## SrMgPd4Sn2 (space group R-3m, #166)
MACE-MPA-0 (machine-learned potential) results
formation energy: -0.7 eV per atom

## Ti4CSb2 (space group I4/mmm, #139)
r2SCAN+SOC results
formation energy: -0.7 eV per atom

## NiCu2Al (space group R3m, #160)
HSE06 results
remark: doubtful: it includes the strain energy of another functional's geometry
formation energy: -0.1 eV per atom

## Zr6PdIn (space group I4/mmm, #139)
PET-OMat-S (machine-learned potential) results
formation energy: -0.2 eV per atom

## HfTiSnS6 (space group R3, #146)
HSE06+D3(BJ) results
remark: doubtful: it includes the strain energy of another functional's geometry
formation energy: -1.3 eV per atom

## ErHCl (space group R-3m, #166), 2D sheet, number of layers: 1
MACE-MPA-0 (machine-learned potential) results
remark: doubtful: it includes the strain energy of another functional's geometry
formation energy: -1.4 eV per atom

## Y6AsN2S2 (space group C2/m)
r2SCAN results
formation energy: -1.8 eV per atom

## Mg2GeSiO6 (space group Cc, #9)
PBEsol results
formation energy: -2.6 eV per atom

## Hf5ZrFe8In2 (space group C2/m, #12)
r2SCAN results
formation energy: 0.0 eV per atom

## MgZrO3 (magnesium zirconium trioxide) (space group R3c, #161)
HSE06 results
formation energy: -3.3 eV per atom

## WRh5 (space group Amm2)
r2SCAN+SOC results
formation energy: -0.1 eV per atom

## Sc6Sn2O (space group Fm-3m, #225)
MACE-MPA-0 (machine-learned potential) results
formation energy: -1.1 eV per atom

## Au2Ag7Ga2 (space group C2/m)
r2SCAN+SOC results
remark: doubtful: it includes the strain energy of another functional's geometry
formation energy: 0.0 eV per atom

## Pd3Au7 (space group C2/m, #12)
OFR2 results
formation energy: -0.1 eV per atom

## Ti5MnRh4 (space group P4/mmm)
HSE06 results
remark: doubtful: it includes the strain energy of another functional's geometry
formation energy: -0.7 eV per atom

## NiSeS (space group R-3m, #166)
rVV10 results
formation energy: -0.3 eV per atom

## Ta5Nb4Ru (space group P4/mmm, #123)
r2SCAN+SOC results
remark: doubtful: it includes the strain energy of another functional's geometry
formation energy: -0.1 eV per atom

## Cd4ZnS4Se (space group Imm2, #44)
LDA results
remark: doubtful: it includes the strain energy of another functional's geometry
formation energy: -0.7 eV per atom

## Sr4Mg3Ag (space group P4/mmm, #123)
PET-OMAD-S (machine-learned potential) results
formation energy: -0.1 eV per atom

## RbNaHgF6 (space group P312, #149)
r2SCAN results
formation energy: -1.9 eV per atom

## Mg4La2PtAg (space group Amm2, #38)
r2SCAN results
formation energy: -0.5 eV per atom

## Ta2Nb2Mn (space group I4/mmm, #139)
PBEsol results
formation energy: -0.1 eV per atom

## Mg2Y3Ag (space group P4/mmm, #123)
BLYP results
remark: doubtful: it includes the strain energy of another functional's geometry
formation energy: -0.2 eV per atom

## D019 MoIr3
PET-MAD-S 1.6 (machine-learned potential) results
formation energy: -0.4 eV per atom